Crystal	Case	Method	Transition-state Ru–C bond length for the bond being broken [angstrom]	TS imaginary mode frequency with a frozen slab (absolute value) [cm-1]	net atomic Bader charges summed over the adsorbate in the transition state [e]	ZPE correction to the forward barrier [eV]
reaction Ru(chd)(CO)3* → Ru(chd)(CO)2* + CO* on Ru(0001) precovered with 3.8 NH per nm²	1.59 nm² cell, chd: 1,3-cyclohexadiene	rev-vdW-DF2	2.67	113	-1.35	-0.01